HISS predicts that H at an interstitial site near the interface between the WS2 monolayer and its amorphous HfO2 overlayer (d = 6.0 Å from interface 1 into a-HfO2, bonding: 1 O (q = +1), 2 Hf (q = -1)) (remark: one site in one model; one charge is only metastable; not converged with the cell's size; its depth differs with its charge; the same calculation in HSE06 missed its lab check) has a (+1/0) charge transition level above the VBM of monolayer WS2 of 4.95 eV and a (+1/-1) charge transition level above the VBM of monolayer WS2 of 2.99 eV.
HSE06 predicts that oxygen vacancy (V_O) close to the interface between amorphous La2O3 and amorphous HfO2 (distance to interface 1 = 3.5 Å, in a-La2O3, La coordination number 4) (remark: one site in one model; the glass itself may hold the carrier; the defect moves or rebonds away from this site; includes a wider rearrangement of the stack; not converged with the cell's size; a lower structure may be missing; this method missed its lab check) has a Fermi level above the amorphous La2O3 VBM at which charge states +2 and 0 have equal formation energy of 4.13 eV, a trap depth below the conduction band of amorphous La2O3, +2/0 transition of 0.59 eV, a Fermi level above the amorphous HfO2 VBM at which charge states +2 and 0 have equal formation energy of 4.83 eV and a trap depth below the conduction band of amorphous HfO2, +2/0 transition of 0.72 eV.
LAK with a full core hole on r2SCAN geometries predicts that an O atom (neighbours Ga at 2.00 Å (which has 6 O), Zn at 2.02 Å (4 O), In at 2.19 Å (6 O), In at 2.19 Å (5 O)) in amorphous In-Ga-Zn oxide (In:Ga:Zn = 1:2:1) (defect-free, quenched sample 8, 1 eV broadening, energy scale calibrated to ZnO's measured peak) (remark: not checked against measurements; a learned potential made the glass) has an O K-edge absorption cross section at the 1st of 3 peaks of 0.96 Mb, an oxygen K-edge photoabsorption cross section at peak 2 of 3 of 0.90 Mb and an O K-edge XAS peak height (absolute cross section, 3rd of 3 peaks) of 0.82 Mb.
HISS predicts that an O vacancy close to the interface of a HfO2/SiO2 gate stack on Si0.75Ge0.25(001) biaxially strained to match Si (2.6 Å into the amorphous SiO2 from interface 1, the upper (001) face of Si0.75Ge0.25 against SiO2, total charge 0, reaction: among the atoms of Si-Si + a free H atom, a step that breaks Si-H and forms Si-Si and Si-H) (remark: one path at one site in one model; the start was held apart, and is no minimum; not checked against measurements) has a reaction energy of -2.43 eV.
ωB97M-V/SMD//B3LYP-D4 predicts that the 2nd intermediate of H3PO4 with H3O⁺ cleaving the Si–N bond of Si(NH2)(OH)2–N(SiH3)2 (cluster model, silicon nitride) in aqueous solution (3 further explicit waters, etchant at 1 mol/L, its parts already together, associative path; at this point: adduct) has a Si-N Wiberg bond order (bond to the leaving group) of 0.44, an IAO atomic charge at the Si centre of 1.85 e and an intrinsic atomic orbital (IAO) charge of the departing nitrogen of -1.10 e.
r²SCAN predicts that defect complex V_O + 2 F near the heterointerface of a monoclinic HfO2(001) film on amorphous SiO2 (at a depth of 0.6 Å in amorphous SiO2 from interface 1) (remark: one site in one model; shallow levels aren't counted) has a preferred charge state with EF at the top of the valence band of monoclinic HfO2 of 2 e and a stable charge with the Fermi level at the CBM of monoclinic HfO2 of -2 e.
LAK on r2SCAN geometries predicts that an O atom (bonded to 3 In and 1 Ga; 3.97 Å from the defect) at interstitial H (charge -1; as H on metal; nearest metals In at 1.8 Å, Zn at 2.5 Å, Ga at 2.9 Å, In at 3.1 Å and Ga at 3.1 Å) in amorphous InGaZnO4 cooled from the melt at 3 K/ps (remark: such values missed their lab check; a learned potential made the glass; usually not the lowest form at this charge; includes a lasting rearrangement of the glass) has a ¹⁷O quadrupolar coupling constant C_Q of 2.15 MHz.
GGA-PBEsol predicts that the band of the rock of SiH3 bonded to Sn (2 modes per cell) at the reacting site after the step SiH4(g) → SiH3* + H* (at the two atoms of one dimer (bare Si and bare Sn)) on clean Si(001)-(2×1) surface (slab model with a cell area of 2.4 nm²) (remark: not checked against measurements; the product may have lower forms) has an infrared intensity I⊥ (per cell, field perpendicular to the surface plane) of 1.1 km/mol.
PBEsol (partly with r2SCAN force constants) + T-matrix and Boltzmann transport predicts that Cr at an interstitial site (Cr(i)) in 4H-SiC (P6_3mc, hexagonal) (4H polytype, Q = +1 e, 1 unpaired electron(s), no phonon scattering by free carriers, 1×10²⁰ cm⁻³ of the defect, orientation-averaged) (remark: the same calculation in r2SCAN missed its lab check on dopants that give free carriers; the defect's scattering is probably a little low; leaves out scattering by the defect's spin or reorientation) has a lattice thermal conductivity (T = 300 K, boundary mean free path Λb = 20 nm) of 23.8 W/mK, a lattice thermal conductivity (T = 300 K, boundary mean free path Λb = 100 nm) of 52.3 W/mK and a lattice thermal conductivity (T = 300 K, boundary mean free path Λb = 1000 nm) of 108 W/mK.
r2SCAN+rVV10 gives an N dangling bond (backed by three Ga) near the interface of HfO2 on GaN(0001) (1.2 Å into the GaN from interface 2, the N face, (000-1), of GaN against HfO2, total charge 0, reaction: N• + H2 → N-H + H) (remark: one path at one site in one model; the released atom ends up bonded, not free; not checked against measurements) a formation energy of the initial state from the neutral dangling bond and gas-phase H2 of 0.78 eV and a TS energy referenced to the separated reactants, neutral dangling bond and gas-phase H2 of 1.02 eV.
transition-state theory on HSE06-D3(BJ)//r2SCAN+rVV10 gives the reaction O-W(NtBu)2(NMe2)* + H2O → O-W(NtBu)(NHtBu)(NMe2)(OH)* (addition across a double bond; following O-H* + W(NtBu)2(NMe2)2 → O-W(NtBu)2(NMe2)* + HNMe2; the grafted W is bonded to one O of the surface) on α-cristobalite SiO2(101) at a hydroxyl coverage of 4.9 nm⁻² (one OH per silanol Si) (computational cell spanning 1.63 nm^2) (remark: not checked against measurements) a log10 of the barrier-crossing rate in s⁻¹ per vacant site from the gas phase at 100 °C and 1 Torr of 3.1, a log10 of the barrier-crossing rate in s⁻¹ per vacant site from the gas phase at 200 °C and 1 Torr of 2.8, a log10 of the barrier-crossing rate in s⁻¹ per vacant site from the gas phase at 300 °C and 1 Torr of 2.6, a log10 of the barrier-crossing rate in s⁻¹ per vacant site from the gas phase at 400 °C and 1 Torr of 2.5, a log_10 k(100 °C) for barrier crossing by the adsorbed reactant (k in s⁻¹) of 4.8 and a log_10 k(200 °C) for barrier crossing by the adsorbed reactant (k in s⁻¹) of 6.4.
r²SCAN predicts that Cu diffusion in the fcc Au matrix, away from grain boundaries (remark: this method missed its lab check) has a total activation energy for diffusion of 0.94 eV.
vdW-DF2 predicts that ZrCl4 adsorbed on Co(0001) precovered with 1 ML H in fcc hollows (non-dissociative adsorption, θ = 1.19 nm⁻²) (remark: not checked against measurements) has an energy of adsorption, negative when adsorption is favorable of -0.42 eV.
ωB97X-D3(BJ) predicts that the reactant complex of the gas-phase abstraction TaH3Cp2 + CH3 → TaH2Cp2 + CH4 (doublet spin state) has a Ta–H distance (bond broken in the reaction) of 1.75 Å, a MBO of the Ta–H bond that breaks in the reaction of 0.89, a distance between the C and H atoms that become bonded in the reaction of 3.47 Å and a Mayer bond order for the carbon–hydrogen bond established in the course of the reaction of 0.00.
rev-vdW-DF2 gives the band of the symmetric N-C stretch of CH3 bonded to N (3 modes per cell) at the reacting site after the step Si-H* + Hf(NMe2)4 → Si-Hf(NMe2)3* + HNMe2 on H-terminated Si0.5Ge0.5(100)-(2×1) (one H per dimer atom) (slab model with a cell area of 1.2 nm²) (remark: one random arrangement of the alloy; the product may have lower forms) a harmonic vibrational frequency (intensity-weighted average) of 935 1/cm.
r2SCAN+rVV10//rev-vdW-DF2 predicts that HCOOH* dissociation into HCO* and OH* on O-precovered Ru(0001) (9.8 O/nm²) (periodic surface cell of 1.02 square nanometres) (remark: not checked against measurements) has a reaction energy with each species adsorbed separately of 0.44 eV.